Calculated properties

α-Al2O3(0001) (initially bare) at a coverage of 7.3 HF/nm², 1.37 nm^2 surface supercell / r²SCAN+rVV10 (remark: a rebuilt layer, which a real surface needn't reach) / N_broken (back bonds, per cell) 12
N on O's site in amorphous In-Ga oxide (In:Ga = 1:5) / HSE06 (relaxed in HSE06) (remark: a learned potential made the glass; not checked against measurements, and a related check on crystals missed; the sites that gave a value needn't be typical) / standard deviation over sites of the reaction energy for filling the O vacancy from ½N2 (charge +2 when empty, -1 when filled, Fermi level at the CBM) 1.15 eV
a-InGaZnO4 (cooling rate 3 K/ps), In atom (bonded to 5 O and 1 H; to 6 O without the defect; 2.17 Å from the defect) at an O vacancy holding one H (charge +1; as H on metal; the missing O was bonded to 1 In, 1 Ga and 1 Zn; nearest metals Ga at 1.9 Å, Zn at 1.9 Å, In at 2.2 Å, Ga at 3.5 Å and Ga at 3.5 Å) / r²SCAN (remark: such values missed their lab check, which had only other elements; a learned potential made the glass) / QCC C_Q for In-115 168 MHz / asymmetry parameter η of the electric field gradient tensor 0.48
rutile GeO2 (P42/mnm) with Si on 6.25% of the Ge sites (2.2×10²¹ cm⁻³), periodic array of neutral dopants, at the undoped r2SCAN lattice, no spin-orbit coupling / TASK on r²SCAN geometries (remark: not checked against measurements) / number of free charge carriers in the host bands per impurity atom 0.00